compound & space group & system & functional & result \\
\hline
VHfSe2Te2 & P-6m2, no. 187 & in the unit cell of HfMoSe2Te2 & optB88-vdW & density of electronic states g(E) within roughly 0.2 eV on either side of the Fermi level 0.625 states/eV per atom; spin polarization ratio near the Fermi energy 1.99 %; largest atomic spin magnetic moment 1.155 μ_B \\
AlTi2C MAX phase & - & - & rev-vdW-DF2 & density of electronic states g(E) within roughly 0.2 eV on either side of the Fermi level 0.355 states/eV per atom \\
MoSi2-type Au2Al & I4/mmm & - & WC & density of electronic states g(E) within roughly 0.2 eV on either side of the Fermi level 0.239 states/eV per atom; Fermi-surface average of v_F 11.56 10⁵ m/s \\
V4GeSiN2 & P-6m2, no. 187 & - & HISS+SOC & density of electronic states g(E) within roughly 0.2 eV on either side of the Fermi level 0.650 states/eV per atom \\
MoW & P42/mmc, no. 131 & - & HSE06 & density of electronic states g(E) within roughly 0.2 eV on either side of the Fermi level 0.374 states/eV per atom \\
inverse Heusler CoFe2Si & - & +1.5% (001) biaxial strain & SCAN & density of electronic states g(E) within roughly 0.2 eV on either side of the Fermi level 0.350 states/eV per atom; Fermi-surface average of v_F 4.473 10⁵ m/s; spin polarization ratio near the Fermi energy 57.72 %; largest atomic spin magnetic moment 2.787 μ_B \\
Sc5C & R-3m, no. 166 & - & HSE06 & density of electronic states g(E) within roughly 0.2 eV on either side of the Fermi level 1.019 states/eV per atom \\
LiPt2B & P-3m1, no. 164 & - & vdW-DF-cx & density of electronic states g(E) within roughly 0.2 eV on either side of the Fermi level 0.277 states/eV per atom; Fermi-surface average of v_F 5.651 10⁵ m/s \\